Ni(cyclo[C(CHCH3)CHCHCHCH]) adsorbed on Ni/Si-terminated NiSi(010) (axes b < a < c)
functional: rev-vdW-DF2
remark: a bond is so stretched that an adsorbate may be little more than its pieces
shortest adsorbate-to-substrate Ni–Si bond distance: 2.18 Å
minimum Ni(ads)-Ni(surf) bond distance: 2.40 Å
shortest adsorbate-to-substrate C–Si bond distance: 1.94 Å
shortest adsorbate-to-substrate C–Ni bond distance: 2.17 Å
length of the longest C-C bond within the adsorbed species: 1.55 Å